DFT results

Calculations on gaseous Pt(MeCp)HMe2⁻ (doublet, rearranged, anion of: hydridodimethyl(methylcyclopentadienyl)platinum) with ωB97X-D3(BJ) yield a Hirshfeld partial charge on platinum of 0.21 e and a spin population (Hirshfeld) of the platinum atom of 0.26.